Calculated properties

Calculations on Sb on Si's site next to a vacancy of Si in diamond cubic Si (Fd-3m) (charge -2, spin 1/2, about D3d symmetry, nucleus: Si with 4 Si at 2.36 to 2.37 Å, 6.06 Å from the atom with the most spin, mean of 6 alike) with HSE06 (remark: probably depends on the cell's size; sensitive to the k-mesh; the isotropic part lacks core polarization) yield an isotropic ²⁹Si hyperfine coupling a of -7.69 MHz and an axial ²⁹Si hyperfine coupling b (A∥ = a + 2b) of -0.87 MHz.